DFT results

infinite-layer FeSrO$_{2}$ in P4/mmm, tetragonal, P$_{O}$, 6.25% P-doped; LDA; density of states within about 0.4 eV of the Fermi level: 0.559 states/eV per atom; spin polarisation near the Fermi level: -48.91 %; net spin moment of the cell: 24.94 μB; largest spin moment on one atom: 2.892 μB
orthorhombic ZnMg$_{5}$O$_{6}$ in Amm2, orthorhombic, neutral v$_{O}$ (site 5 of 6), 48-atom cell, μ$_{i}$ = μ$_{i}$(pure element); r2SCAN (remark: doubtful: it includes the strain energy of another functional's geometry); formation energy: 6.03 eV
(11$\bar{2}$0)-oriented rhombohedral SnZnLi$_{3}$ surface in R3m, rhombohedral, film 4.6 angstroms in thickness; PBEsol; calculated band gap: 0.00 eV
orthorhombic Ni$_{3}$Pt$_{2}$Co$_{3}$ in Pmmm, orthorhombic, Pd$_{Ni}$ (site 2 of 3), 8.33% Pd-doped; PBEsol; density of states within about 0.4 eV of the Fermi level: 1.222 states/eV per atom; spin polarisation near the Fermi level: -59.89 %; net spin moment of the cell: 33.27 μB; largest spin moment on one atom: 1.856 μB
Mg6S2Se3Te in P3m1, Br substituting for Se (site 1 of 3), 1 in 12; MACE-MPA-0 (machine-learned potential); substitution energy: 0.35 eV
orthorhombic ordered MnGa$_{0.5}$Al$_{0.5}$ in Pmmm, orthorhombic; PET-OMat-S (machine-learned potential); formation energy: -0.23 eV/atom
monoclinic ordered Si$_{2.5}$Ge$_{1.5}$C in C2, monoclinic, neutral v$_{Si}$ (site 1 of 3), simulation box of 30 atoms; PBE (remark: doubtful: the result may have an error that comes from the set-up or the analysis); mean outward shift of the defect site's first shell of neighbours: 0.281 Å
CuPt-ordered Ga2PAs in R3m, (11-20) surface, 3.9 Å film; r2SCAN; electron affinity: 3.65 eV
LaCuOSe in P4/nmm, neutral La vacancy, 32-atom cell; r2SCAN; calculated widest gap near the Fermi level: 2.298 eV; calculated gap between filled and empty levels: 0.000 eV; vs lab value: undoped LaCuOSe (ZrCuSiAs type, P4/nmm): band gap = 2.8 eV
rhodochrosite (MnCO3) in R-3c, No. 167, neutral native O interstitial, 40 atoms per supercell; r2SCAN+rVV10; net spin moment of the cell: 0.000 μB; largest spin moment on one atom: 4.238 μB
CsCrAs2Te7 in C2; HSEsol; largest spin moment on one atom: 3.341 μB
SnSi7 in P-43m; PBE; density: 2.963 g/cm³; mean distance to the nearest neighbour: 2.413 Å; lattice constant a: 5.612 Å; mean distance from Si to its 4 nearest neighbours: 2.415 Å; mean distance from Sn to its 4 nearest neighbours: 2.546 Å